Simulation summary

reaction Ru(cymene)(tmm)(g) + 2 (CH3)3CNH2(g) → Ru(s) + 10 C2H4(g) + 2 HCN(g), cymene: p-cymene, tmm: trimethylenemethane; rev-vdW-DF2 (remark: this method missed its lab check, putting depositions too far uphill); ΔE_elec of reaction: 10.39 eV; Gibbs reaction energy at 200 °C, all gases at 1 bar each: 2.35 eV; Gibbs reaction energy at 300 °C, all gases at 1 bar each: 0.86 eV; Gibbs reaction energy at 400 °C, all gases at 1 bar each: -0.61 eV
amorphous oxide of In and Zn in the atomic ratio 2:1, In atom (neighbours O at 2.12, 2.15, 2.19, 2.21, 2.26 and 2.43 Å; nearest metal Zn at 3.11 Å; 5.46 Å from the defect) at an O vacancy holding one H (charge 0; as H on metal; the missing O was bonded to 4 In; nearest metals In at 2.0 Å, In at 2.2 Å, In at 2.2 Å, In at 2.7 Å and Zn at 3.6 Å); LAK on r2SCAN geometries (remark: a learned potential made the glass; it may ionize in a larger cell; this form is never the stable one in HSE06); Ns↑ − Ns↓ in the atom's PAW sphere: 0.003 electrons; p component of the local spin magnetization in the PAW sphere: 0.002 electrons; d-orbital spin population in the atom's PAW sphere: 0.001 electrons
the gas-phase reaction Si(CH3)3(NHSi(CH3)3) + HOSiH2OSiH2OH → Si(CH3)3(OSiH2OSiH2OH) + Si(CH3)3(NH2), second reactant: a molecular model of a pair of neighbouring silanols; surface modeled: silica; r2SCAN-D4//ωB97X-D3(BJ) (remark: not checked against measurements); enthalpy of reaction at 298 K: -59.0 kJ mol⁻¹
MgO (Fm-3m), O recoil, PKA coordinated by 6 Mg, 184-atom supercell, 0 K, recoil direction [0.2 -0.44 1], 26° from the direction to a bonded neighbor, impact parameter 0.8 Å with the Mg atom 4.6 Å ahead, single trajectory, PKA energy 42.8 eV; DFT (r2SCAN) (remark: not checked against measurements); total formation energy of the relaxed residual defects: 10.04 eV